NbZr₂Mg₃N₆ (space group C2/m, no. 12) by r2SCAN → field gradient Vzz (Zr) 0.93 ×10²¹ V/m², field gradient's asymmetry (Zr) 0.26, quadrupole coupling size (Zr) 3.97 MHz, highest NQR line (Zr) 1.18 MHz, field gradient Vzz (Nb) 3.08 ×10²¹ V/m², field gradient's asymmetry (Nb) 0.32
Nb₂Ge (space group I4/mcm, no. 140) by r2SCAN → field gradient Vzz (Nb) 2.62 ×10²¹ V/m², field gradient's asymmetry (Nb) 0.86, quadrupole coupling size (Nb) 20.3 MHz, highest NQR line (Nb) 3.17 MHz, field gradient Vzz (Ge) 13.1 ×10²¹ V/m², field gradient's asymmetry (Ge) 0.00
Sr(BrO₃)₂·H₂O (space group C2/c, no. 15) by r2SCAN → field gradient Vzz (Sr) 6.10 ×10²¹ V/m², field gradient's asymmetry (Sr) 0.43, quadrupole coupling size (Sr) 45.0 MHz, highest NQR line (Sr) 7.38 MHz, field gradient Vzz (H) 3.83 ×10²¹ V/m², field gradient's asymmetry (H) 0.12
Sr₂MnB₂O₆ (space group R3̄m, no. 166) by r2SCAN+U → field gradient Vzz (O) -6.00 ×10²¹ V/m², field gradient's asymmetry (O) 0.62, quadrupole coupling size (O) 3.72 MHz, highest NQR line (O) 1.05 MHz
RuCaNaCl₆ (space group P3̄1c, no. 163) by r2SCAN+rVV10 → field gradient Vzz (Na) -0.054 ×10²¹ V/m², field gradient's asymmetry (Na) 0.02, quadrupole coupling size (Na) 0.137 MHz, highest NQR line (Na) 0.068 MHz, field gradient Vzz (Ca) 1.38 ×10²¹ V/m², field gradient's asymmetry (Ca) 0.00
AgSrTeF (space group P4/nmm, no. 129) by r2SCAN → field gradient Vzz (Ag) -1.89 ×10²¹ V/m², field gradient's asymmetry (Ag) 0.00, field gradient Vzz (Sr) 3.74 ×10²¹ V/m², field gradient's asymmetry (Sr) 0.00, quadrupole coupling size (Sr) 27.6 MHz, highest NQR line (Sr) 4.60 MHz
Zn₄AgCu (space group P4/mmm, no. 123) by r2SCAN → field gradient Vzz (Cu) 0.73 ×10²¹ V/m², field gradient's asymmetry (Cu) 0.00, quadrupole coupling size (Cu) 3.89 MHz, highest NQR line (Cu) 1.94 MHz, field gradient Vzz (Ag) 1.92 ×10²¹ V/m², field gradient's asymmetry (Ag) 0.00
Y2RuZn (space group P4/mmm) by r2SCAN → field gradient Vzz (Zn) -0.63 ×10²¹ V/m², field gradient's asymmetry (Zn) 0.00, quadrupole coupling size (Zn) 1.87 MHz, highest NQR line (Zn) 0.560 MHz
Ag₄Ca₃Sr₂ (space group P2₁/c, no. 14) by r2SCAN → field gradient Vzz (Sr) 1.54 ×10²¹ V/m², field gradient's asymmetry (Sr) 0.99, quadrupole coupling size (Sr) 11.4 MHz, highest NQR line (Sr) 1.74 MHz
Ag₂BaBSe₄ (space group I4̄2m, no. 121) by r2SCAN → field gradient Vzz (B) 0.21 ×10²¹ V/m², field gradient's asymmetry (B) 0.00, quadrupole coupling size (B) 0.207 MHz, highest NQR line (B) 0.104 MHz, field gradient Vzz (Se) -25.8 ×10²¹ V/m², field gradient's asymmetry (Se) 0.21
CuCN₂ (space group Cmcm, no. 63) by r2SCAN → field gradient Vzz (Cu) -8.76 ×10²¹ V/m², field gradient's asymmetry (Cu) 0.12, quadrupole coupling size (Cu) 46.6 MHz, highest NQR line (Cu) 23.3 MHz, field gradient Vzz (C) -3.76 ×10²¹ V/m², field gradient's asymmetry (C) 0.25
Co₅Fe₂ (space group C2/m, no. 12) by r2SCAN → field gradient Vzz (Fe) 0.72 ×10²¹ V/m², field gradient's asymmetry (Fe) 0.66
Pt₁₂CrMg₃ (space group P4/mmm, no. 123) by r2SCAN → field gradient Vzz (Cr) 1.30 ×10²¹ V/m², field gradient's asymmetry (Cr) 0.61, quadrupole coupling size (Cr) 4.72 MHz, highest NQR line (Cr) 2.50 MHz
Hf₂KN₃ (space group Cmcm, no. 63) by r2SCAN → field gradient Vzz (K) 3.53 ×10²¹ V/m², field gradient's asymmetry (K) 0.61, quadrupole coupling size (K) 5.15 MHz, highest NQR line (K) 2.73 MHz, field gradient Vzz (Hf) -7.87 ×10²¹ V/m², field gradient's asymmetry (Hf) 0.07
RuMnLa (space group Imma, no. 74) by r2SCAN → field gradient Vzz (La) 11.4 ×10²¹ V/m², field gradient's asymmetry (La) 0.06, quadrupole coupling size (La) 56.9 MHz, highest NQR line (La) 12.2 MHz, field gradient Vzz (Mn) -8.09 ×10²¹ V/m², field gradient's asymmetry (Mn) 0.69
InAu₂Pd₉ (space group P4/mmm, no. 123) by r2SCAN → field gradient Vzz (In) -1.60 ×10²¹ V/m², field gradient's asymmetry (In) 0.00, quadrupole coupling size (In) 29.9 MHz, highest NQR line (In) 4.98 MHz
ZrThN₂Te (space group P2₁/m, no. 11) by r2SCAN → field gradient Vzz (Th) 20.7 ×10²¹ V/m², field gradient's asymmetry (Th) 0.31, quadrupole coupling size (Th) 1555 MHz, highest NQR line (Th) 458 MHz, field gradient Vzz (Zr) 12.4 ×10²¹ V/m², field gradient's asymmetry (Zr) 0.56
VMn₃Ag₃S₈ (space group R3̄m, no. 166) by r2SCAN → field gradient Vzz (V) -3.36 ×10²¹ V/m², field gradient's asymmetry (V) 0.00, quadrupole coupling size (V) 4.22 MHz, highest NQR line (V) 0.905 MHz
AgGdSrTe₃ (space group Cmcm, no. 63) by r2SCAN+rVV10 → field gradient Vzz (Ag) 2.07 ×10²¹ V/m², field gradient's asymmetry (Ag) 0.41, field gradient Vzz (Sr) -2.33 ×10²¹ V/m², field gradient's asymmetry (Sr) 0.19, quadrupole coupling size (Sr) 17.2 MHz, highest NQR line (Sr) 2.86 MHz
Ba2Zn (space group Cmc21) by r2SCAN → field gradient Vzz (Zn) -2.83 ×10²¹ V/m², field gradient's asymmetry (Zn) 0.55, quadrupole coupling size (Zn) 8.35 MHz, highest NQR line (Zn) 2.38 MHz
Rb₃NaB₂O₆ (space group P3̄m1, no. 164) by r2SCAN → field gradient Vzz (Na) 0.26 ×10²¹ V/m², field gradient's asymmetry (Na) 0.01, quadrupole coupling size (Na) 0.653 MHz, highest NQR line (Na) 0.326 MHz, field gradient Vzz (B) 2.66 ×10²¹ V/m², field gradient's asymmetry (B) 0.00
FeNiP (space group I-4m2) by r2SCAN → field gradient Vzz (P) -0.94 ×10²¹ V/m², field gradient's asymmetry (P) 0.00
Ti₂CuO₅ (space group C2/c, no. 15) by r2SCAN+U → field gradient Vzz (Cu) -20.5 ×10²¹ V/m², field gradient's asymmetry (Cu) 0.50, quadrupole coupling size (Cu) 109 MHz, highest NQR line (Cu) 56.9 MHz, field gradient Vzz (Ti) 2.31 ×10²¹ V/m², field gradient's asymmetry (Ti) 0.14
Cu₂CeKF₈ (space group I422, no. 97) by r2SCAN+U → field gradient Vzz (K) 1.56 ×10²¹ V/m², field gradient's asymmetry (K) 0.03, quadrupole coupling size (K) 2.28 MHz, highest NQR line (K) 1.14 MHz, field gradient Vzz (Cu) -12.0 ×10²¹ V/m², field gradient's asymmetry (Cu) 0.04